Ag3ZnGa12 [P4/mmm] by r2SCAN => avg. Bader vol. (Ag) 18.7 Å3, avg. Bader vol. (Zn) 15.4 Å3, avg. Bader vol. (Ga) 17.3 Å3